Calculated properties

formula & symmetry & system & theory & remark & result \\
\hline
c-indium oxide & - & $\mathrm{Zn_{In}}$–$\mathrm{N_{O}}$ pair, charge +1, spin 1/2, on the In site with 6 O at a mean 2.19 Å, about C1 symmetry, nucleus: In with 5 O at 2.12 to 2.24 Å and 1 N at 2.29 Å, 2.29 Å from the atom with the most spin & r2SCAN on HSE06 geometries & - & net spin on the atom (in its Voronoi cell) -0.003 electrons \\
zinc-blende indium phosphide & - & $\mathrm{H_{i}}$–$\mathrm{Si_{In}}$ pair, ground-state configuration in each charge state & DD-r2SCAN & - & relaxation volume (charge 0) -13.1 Å³; slope of the formation energy with tensile biaxial strain in the (001) plane (charge 0) 53 meV/%; slope of the formation energy with tensile strain under uniaxial stress along [110] (charge 0, minimum over orientations) 23 meV/%; slope of the formation energy with tensile strain under uniaxial stress along [110] (charge 0, maximum over orientations) 29 meV/% \\
amorphous Ga-Zn oxide (Ga:Zn = 2:1) & - & Ga atom (bonded to 4 O; 3.61 Å from the defect) at interstitial H (charge +1; as a hydroxyl; nearest metals Ga at 2.3 Å, Zn at 2.6 Å, Zn at 2.6 Å, Ga at 3.0 Å and Zn at 3.3 Å) & DFT-r2SCAN & such values missed their lab check; a learned potential made the glass & quadrupole coupling C_Q of ⁷¹Ga -19.0 MHz; field-gradient asymmetry η 0.62 \\
amorphous ternary oxide containing indium and gallium in a mole ratio of 1 to 5 & - & O atom (neighbours Ga at 1.75 Å (which has 4 O), Ga at 1.76 Å (4 O); 1.56 Å from the defect) at an O vacancy (charge +2; the missing O was bonded to 2 Ga; nearest metals Ga at 2.7 Å, Ga at 2.7 Å, Ga at 2.9 Å, Ga at 2.9 Å and Ga at 3.4 Å), smeared by 1 eV, energy axis anchored to the peak position measured for ZnO & r2SCAN with half a core hole & not checked against measurements; a learned potential made the glass; includes a lasting rearrangement of the glass & peak cross-section of the O K-edge absorption (1st of 4 peaks) 0.83 Mb; peak cross-section of the O K-edge absorption (2nd of 4 peaks) 1.00 Mb; peak cross-section of the O K-edge absorption (3rd of 4 peaks) 0.63 Mb; peak cross-section of the O K-edge absorption (4th of 4 peaks) 0.48 Mb \\
α-cristobalite SiO2(101) with 4.9 single silanols per nm² & - & C atom (in a molecule with no bond to the surface; bonded to H, 2 C and Ru; C-C 1.44 to 1.52 Å, C-Ru 2.16 Å; one of 4 alike) of intact adsorbed (benzene)(1,3-cyclohexadiene)ruthenium, coverage 0.61 per nm² & HSE06 ΔSCF on r2SCAN+rVV10 geometries & not checked against measurements & core-level C 1s binding-energy shift (relative to C bonded to H, 2 C and Ru in gaseous Ru(C6H6)(chd), a mean over 4 such atoms) -0.07 eV \\
interstitial O near the SiO$_{2}$/4H-SiC interfaces on both polar faces (model 3) & - & 0.7 Å into the amorphous SiO2 from interface 1, the Si face, (0001), of 4H-SiC against SiO2, bonded to 1 C + 1 Si at charge +2, bonded to 2 Si at charge -2 & DFT-r2SCAN & one site in one model; a metastable level in HSE06; the same calculation in HSE06 missed its lab check & transition level above valence band of 4H-SiC (+2/+1) 0.11 eV \\
monoclinic HfO2 & P21/c & F on O's site next to Lu on Hf's site, charge -1, spin 1/2, on the O site with 3 Hf at a mean 2.08 Å, about C1 symmetry, nucleus: Hf with 7 O at 2.07 to 2.25 Å, 3.2 Å from the atom with the most spin & PBEsol on HSE06 geometries & hardly checked against measurements for such a metal; the orbital term is left out, and may be large; the isotropic part lacks core polarization & isotropic ¹⁷⁷Hf hyperfine coupling a -10.5 MHz; axial ¹⁷⁷Hf hyperfine coupling b (A∥ = a + 2b) 5.53 MHz \\
niobium nitride & P-6m2, no. 187 & solute Au atoms, chemical potentials bounded by the elemental phases or spontaneous vacancy formation, competing compounds not considered & DFT-r2SCAN & not checked against measurements & equilibrium activation energy of diffusion as an interstitial, from its most stable site (Nb-rich) 9.88 eV; equilibrium activation energy of diffusion as an interstitial, from its most stable site (N-rich) 12.54 eV \\
sphalerite-type AlN with Be and Ti occupying 8.33% and 8.33% of the cation sublattice, respectively & - & 0 GPa, Al$_{40}$Be$_{4}$Ti$_{4}$N$_{48}$ quasirandom supercell, single configuration & r2SCAN+rVV10 & not checked against measurements & energy relative to the wurtzite phase 35.0 meV per formula unit \\
β-Si$_{3}$N$_{4}$(10-10) with 4.5 NH$_{2}$ per nm² and 4.5 NH per nm², after exchanging 0.8 NH$_{2}$ per nm² for Cl & - & surface unit cell of 1.32 nm² & HSE06//r2SCAN+rVV10 & - & shift of the vacuum level from the unmodified surface (against the potential deep in the slab) 0.33 eV \\
C54 TiSi$_{2}$(001)/bilayer-graphene coincidence interface with Ni at a substitutional Si site & - & substituting on the most open Si site, one solute atom per 0.59 nm², matched at 1:4 surface cells, rotated by 0.1°, graphene strained by -2.8% and -3.4%, with a the shortest axis and c the longest & r2SCAN+rVV10 & not checked against measurements; an idealized interface, with no sites tried inside the graphene; the solute relaxes over 1 Å off that site & segregation energy from a substitutional site in bulk TiSi2 (negative if bound) -1.29 eV \\
amorphous InGaZnO_x (In/Ga/Zn molar ratio 1/1/2) & - & Zn atom (neighbours O at 1.91, 1.98 and 2.05 Å; nearest metal In at 3.00 Å; 2.16 Å from the defect) at an O vacancy with one H 4.7 Å away (charge 0; as H on metal; the missing O was bonded to 1 In and 2 Zn; the metals nearest to the vacant site are In at 1.6 Å, Zn at 2.2 Å, Zn at 2.4 Å, Zn at 3.1 Å and Ga at 3.4 Å) & DFT-r2SCAN & a learned potential made the glass; it may ionize in a larger cell; this form is never the stable one in HSE06 & net s spin on the atom (in its PAW sphere) 0.020 electrons; net p spin on the atom (in its PAW sphere) 0.020 electrons; net d spin on the atom (in its PAW sphere) 0.011 electrons \\